DFT results

Formula	Space group	System	Functional	Result
CrCuSeTe	P3m1	uniaxially strained by +1.6% along [0001], zero transverse strain	LDA	density of states within about 0.2 eV of the Fermi energy 0.266 states/eV per atom; mean Fermi speed 3.301 10⁵ m/s; spin polarisation near the Fermi level 68.97 %; largest single-site spin moment (m<sub>max</sub>) 3.231 μ_B
Al2TeSe	R3m	-	LDA (VWN)	m<sub>h</sub>* (harmonic average over directions) 0.298 m_e